DFT results

We ran PBEsol on orthorhombic ordered In0.75Ga0.25Sb (space group Amm2) and found that its lowest optical phonon at the zone centre (negative if imaginary) is 29.31 cm⁻¹, its mean lattice thermal conductivity at 300 K is 9.207 W/(m K) and its mean lattice thermal conductivity at 300 K with a single isotope of each element is 9.257 W/(m K).
When rhombohedral GaSbO3 (space group R3m) (1.5 GPa) is calculated with HSE06, the calculated smallest direct gap is 4.641 eV.
When hexagonal AgRhO2 (space group P63/mmc) (at the lattice parameters of AuRhO2) is calculated with M05-2X, the calculated smallest direct gap is 6.200 eV.
When tetragonal TiRu2P2 (space group I4/mmm) is calculated with PBEsol, the bulk modulus is 227 GPa.
We ran r2SCAN on orthorhombic Hg4BeSe4Te (space group Imm2) (remark: without LO-TO splitting) and found that its highest zone-center phonon is 435 cm-1.
We ran HSE06 on monoclinic GeHf3O8 (space group P2/m) and found that its calculated smallest direct gap is 4.318 eV.
When rhombohedral In4Te3 (space group R-3m) is calculated with r2SCAN (remark: without LO-TO splitting), the highest zone-center phonon is 119 cm-1.
When cubic Rh4Sn3Pb5 (space group P-43m) (uniaxial strain ∥ [110]: +2.4%) is calculated with r2SCAN, the volume is 23.2 Å³/atom.
We ran PBEsol on orthorhombic ordered AlP0.75As0.25 (space group Pmm2) and found that its electron effective mass is 0.30 m_e.
We ran PBEsol on tetragonal RuCd2 (space group P4/mmm) and found that its bulk modulus is 104 GPa.
We ran PBEsol on trigonal In2AlN3 (space group P3m1) (-3% (0001) biaxial strain) (remark: without LO-TO splitting) and found that its highest zone-center phonon is 762 cm-1.
We ran PET-MAD-S 1.6+D3(BJ) (machine-learned potential) on monoclinic Ba2CN2Br2 (space group C2/m) and found that its volume is 26.3 Å³/atom.